With r²SCAN+rVV10, we obtain for tricarbonyl(trimethylenemethane)ruthenium adsorbed on a full inhibitor layer of pyridine (bound by pyridine → C5H4N* + ½ H2; 4.6 per nm²), less one molecule per cell, on Mo (110), bare (1.54 nm² supercell) (remark: not checked against measurements) a molecular adsorption energy (negative if bound) of -0.58 eV.
Calculations on O trapped at a vacancy of Ti in Ti2N (P42/mnm) (O next to 5 Ti and 2 N, including the vacancy's formation, O taken from H2O with release of H2, removed Ti referred to the pure element) with r²SCAN+rVV10 on rescaled r²SCAN geometries (remark: not checked against measurements) yield a solution energy (without zero-point energy) of 1.59 eV and a solution energy (with zero-point energy from r2SCAN) of 1.36 eV.
With r²SCAN+rVV10, we obtain for a freestanding (001)-oriented Hf0.5Zr0.5O2 thin film 6 cation layers thick, cut from the ferroelectric orthorhombic Pca2_1 phase (polar axis [001], Hf planes alternating with Zr planes, adsorbed F⁻ (positive face) and H⁺ (negative face), each at a coverage of 1 per 26 Å²) (remark: not checked against measurements) an effective coordination number in cation layer 1 (counted from the polarization's positive face) of 5.3, an effective coordination number in cation layer 2 (counted from the polarization's positive face) of 6.9, an effective coordination number in cation layer 3 (counted from the polarization's positive face) of 6.8, an effective coordination number in cation layer 4 (counted from the polarization's positive face) of 6.8, an effective coordination number in cation layer 5 (counted from the polarization's positive face) of 6.7 and an effective coordination number in cation layer 6 (counted from the polarization's positive face) of 5.7.
With r²SCAN+rVV10 on r²SCAN geometries, we obtain for Sb_i in amorphous Si2N2O (midgap Fermi level) (remark: not checked against measurements; a learned potential made the glass; the guest binds to a flaw of the glass in some cells) a most stable charge state of 0.00 e.
Calculations on the chlorine-on-oxygen substitutional defect in amorphous indium-gallium-zinc oxide (In:Ga:Zn molar ratio of 1:1:2) (four-coordinate oxygen site, bonds before substitution 1.93, 2.01 and 2.11 Å to Zn and 2.08 Å to In, εF at the CBM, ½Cl2 and ½O2 as references) with HISS (remark: a learned potential made the glass; not checked against measurements; one site in one model; the ion has left its site, so it's more like an interstitial near a neutral vacancy) yield a formation energy (charge -1) of 1.79 eV.
With HSE06, we obtain for the Σ3 [1-10] (55-7)/(-1-13) asymmetrical tilt grain boundary in diamond-structure silicon (remark: not checked against measurements; a lower structure may exist; may not be converged; the boundary was relaxed in a higher electronic state) a work of separation of 2.52 J/m².
Calculations on thermal ALD cycle [RuCl2(CO)3]2/purge/Si2H6/purge for Ru growth on Ru(0001) (doses: 10 Pa for 2 s then 100 Pa for 10 s, with 5 s purges) with a mean-field microkinetic model on r²SCAN+rVV10//rev-vdW-DF2 (worse than guessing on published processes) (remark: this model missed its lab check; the model has no sink for the precursor's carbon, so any that stays limits growth; some by-products' volatility is assumed; self-limited growth, with solid Ru2Si3 favoured) yield a net Ru growth per cycle (100 °C) of 2.3 atoms/nm².
With r²SCAN, we obtain for a Zn atom (bonded to 4 O; 3.74 Å from the defect) at interstitial H (charge -1; as H on metal; nearest metals Zn at 1.6 Å, Zn at 1.7 Å, In at 2.7 Å, Zn at 2.7 Å and In at 2.8 Å) in amorphous In-Zn oxide (In:Zn = 1:3) (remark: not checked against measurements; a learned potential made the glass; usually not the lowest form at this charge; without the cell's charged background, about 0.2 eV higher per unit of positive charge; with the core hole its sign may differ) an initial-state Zn 1s binding-energy shift (relative to its element's mean in the defect-free film) of -0.22 eV and an initial-state Zn 1s binding-energy shift (relative to the same atom without the defect) of 0.04 eV.
With r²SCAN, we obtain for Al on Ru's site at the top of the slip by [001] on (110) in RuAl (Pm-3m) (remark: this method probably overstates the magnetism) a Bader charge of Al (on the site nearest the fault plane) of 0.95 e, a distance from Al to its nearest atom (on the site nearest the fault plane) of 2.641 Å, a Bader charge of Al (far from the fault) of 0.84 e and a distance from Al to its nearest atom (far from the fault) of 2.715 Å.
With LDA, we obtain for Mg-substituted Pbca ZrO2 (antipolar orthorhombic), Mg/(all cations) = 3.12%, compensating O vacancy site fraction = 1.56% (εxx = εyy = +3% referred to the polar phase's (111) plane, this phase's own lowest-energy orientation, one SQS realization, Zr31MgO63) (remark: not checked against measurements) a shortest edge of the pseudocubic cell of 5.064 Å, a middle edge of the pseudocubic cell of 5.091 Å and a longest edge of the pseudocubic cell of 5.275 Å.
With r²SCAN, we obtain for Zn on Si's site in 4H-SiC (P63mc) (in its lowest form at each charge) (remark: the spin is unsure; not checked against measurements) a transition level above valence band (0/-1) of 0.58 eV, a pressure coefficient of the transition level's height above the valence band (0/-1) of 2 meV/GPa and a pressure coefficient of the transition level's depth below the conduction band (0/-1) of 0 meV/GPa.
Calculations on the reaction O-H* + HfCp(NMe2)3 → O-Hf(C5H5)(NMe2)2* + HNMe2 (HfCp(NMe2)3 = (cyclopentadienyl)tris(dimethylamido)hafnium) at a full inhibitor layer of butyltrihydroxysilane (bound by Si(nBu)(OH)3 + OH* → SiC4H11O3* + H2O; 4.2 per nm²), less one molecule per cell, on amorphous HfO2 surface with an OH density of 6.7 nm⁻² (1.19 nm² supercell, gas pressure 10 Pa) with transition-state theory on optB88-vdW//r²SCAN+rVV10 (remark: not checked against measurements; a lower path may exist; from a constrained structure, not a true saddle; one patch of a glass that a learned potential made; the reference layer relaxed to a lower form; with estimated vibrations) yield a log10 of the rate constant of the reaction from the adsorbed state in s⁻¹ (250 °C) of -34.7.